Compound, System, Theory, Remark, Result
amorphous Ga-Zn-O with Ga:Zn = 1:2, "Ga atom (bonded to 4 O; 2.57 Å from the defect) at an O vacancy holding two H (charge +2; as one H on metal and a hydroxyl; the missing O was bonded to 1 Ga and 3 Zn; nearest metals Ga at 1.7 Å, Zn at 2.3 Å, Zn at 2.8 Å, Zn at 3.0 Å and Zn at 3.4 Å)", LAK on r2SCAN geometries, such values missed their lab check; a learned potential made the glass, quadrupole coupling C_Q of ⁷¹Ga 31.8 MHz
amorphous In-Ga-Zn-O (In:Ga:Zn = 1:4:1), "Ga atom (bonded to 4 O; 3.96 Å from the defect) at interstitial H (charge -1; as a hydroxyl; nearest metals Ga at 2.3 Å, Ga at 2.5 Å, Ga at 2.5 Å, Ga at 2.9 Å and In at 3.3 Å)", HSE06 on r2SCAN geometries, "such values missed their lab check; a learned potential made the glass; metals trap two of the electrons, and in HSE06 such forms are almost never as stable as charge +1; includes a lasting rearrangement of the glass", quadrupole coupling C_Q of ⁷¹Ga -13.1 MHz
amorphous Ga-Zn oxide (Ga:Zn = 1:1), "Ga atom (bonded to 4 O; 3.91 Å from the defect) at an O vacancy holding two H (charge 0; as two H on metals; the missing O was bonded to 2 Ga and 1 Zn; nearest metals Ga at 1.7 Å, Ga at 2.9 Å, Ga at 3.1 Å, Zn at 3.6 Å and Ga at 3.7 Å)", r2SCAN, such values missed their lab check; a learned potential made the glass; includes a lasting rearrangement of the glass, quadrupole coupling C_Q of ⁷¹Ga -12.1 MHz; field-gradient asymmetry η 0.30
amorphous In-Ga-O with In:Ga = 1:5, "Ga atom (bonded to 5 O; to 4 O without the defect; 2.64 Å from the defect) at interstitial H (charge -1; as a hydroxyl; nearest metals Ga at 2.4 Å, In at 2.6 Å, Ga at 2.6 Å, Ga at 2.9 Å and In at 3.2 Å)", HSE06 on r2SCAN geometries, "such values missed their lab check; a learned potential made the glass; metals trap two of the electrons, and in HSE06 such forms are almost never as stable as charge +1; includes a lasting rearrangement of the glass", quadrupole coupling C_Q of ⁷¹Ga 13.4 MHz